Calculated properties

With GGA-PBEsol, we obtain for Pt2Ge2TeS [P21, no. 4] (remark: doubtful: the gap is so narrow that the bands may be inverted) an electron band mass of 0.33 m₀.
Calculations on CdZn2HgSSe3 [Cm, no. 8] with GGA-PBEsol yield an electron band mass of 0.05 m₀.
Calculations on TlPbKBr6 [P312, no. 149] with GGA-PBEsol yield an electron band mass of 0.84 m₀.
Calculations on NaK3C4N4 [Fmm2, no. 42] with GGA-PBEsol (remark: doubtful) yield an electron band mass of 1.63 m₀.
With HISS, we obtain for RhSrRbF6 [P312, no. 149] (remark: doubtful) an electron band mass of 3.80 m₀.
With r²SCAN, we obtain for SnBa2S3 [C2/c, no. 15] an electron band mass of 0.69 m₀.
Calculations on Ga3Al2N4P [Cm] with mBJ yield an electron band mass of 0.26 m₀.
With GGA-PBEsol, we obtain for KBrCl2 [R-3m, no. 166] an electron band mass of 1.02 m₀.
Calculations on LiZrIrSn [F-43m] with vdW-DF-cx yield an electron band mass of 0.52 m₀.
With vdW-DF3-opt2, we obtain for Ta2MgO6 [Amm2, no. 38] (remark: doubtful) an electron band mass of 1.48 m₀.
Calculations on SnHg2CdTe4 [I-4, no. 82] with r²SCAN+D3(BJ)-ATM yield an electron band mass of 0.24 m₀.
With r²SCAN, we obtain for Al2GaPAs2 [I-4m2, no. 119] an electron band mass of 0.34 m₀.
With GGA-PBEsol, we obtain for InIrTiCa [F-43m, no. 216] an electron band mass of 1.17 m₀.
Calculations on BaSe3 [P4/mbm, no. 127] with GGA-PBEsol (remark: doubtful) yield an electron band mass of 0.21 m₀.
With LDA, we obtain for Al2TeSeAt2 [P-1, no. 2] (remark: doubtful) an electron band mass of 0.37 m₀.
Calculations on AlCsSi [P-6m2, no. 187] with TASK yield an electron band mass of 0.27 m₀.
With HISS, we obtain for Pb2BeMgAs4 [I-4, no. 82] an electron band mass of 0.07 m₀.
Calculations on SrRbSb [P4/nmm, no. 129] with r²SCAN yield an electron band mass of 0.25 m₀.
With r²SCAN, we obtain for GaAl3Mg2O8 [R-3m, no. 166] an electron band mass of 0.37 m₀.
Calculations on MoNb2O8 [Cm, no. 8] with LDA yield an electron band mass of 1.06 m₀.
With r²SCAN+SOC, we obtain for Sc2Se2Te [Immm] an electron band mass of 0.59 m₀.
Calculations on Cs2Al2Se3S [Pm] with vdW-DF-cx yield an electron band mass of 0.33 m₀.
Calculations on Pt3TeO2Se3 [Cm, no. 8] with r²SCAN+rVV10 yield an electron band mass of 0.58 m₀.
With r²SCAN, we obtain for K2Y2Se3S [Cm] (remark: doubtful) an electron band mass of 0.68 m₀.
With OFR2, we obtain for Zn2Ca2AsS2Cl [Imm2, no. 44] an electron band mass of 0.23 m₀.
Calculations on ordered Mg0.75Zn0.25Se [R-3m, no. 166] with GGA-PBEsol yield an electron band mass of 0.26 m₀.
Calculations on Zn2Sr2OSe2F2 [I4/mmm, no. 139] with LDA yield an electron band mass of 0.34 m₀.
Calculations on TaLaN2O [Ima2, no. 46] with r²SCAN yield an electron band mass of 0.44 m₀.
Calculations on Be3Ba3As2PH3 [R3, no. 146] with GGA-PBEsol yield an electron band mass of 1.41 m₀.
With HSE, we obtain for Al5PSb4 [R3m] an electron band mass of 0.18 m₀.
Calculations on ScSrBaSbO6 [Cm, no. 8] with GGA-PBEsol yield an electron band mass of 0.59 m₀.
With r²SCAN+D4, we obtain for Cd2SiTe4 [I-42m, no. 121] (remark: doubtful) an electron band mass of 0.84 m₀.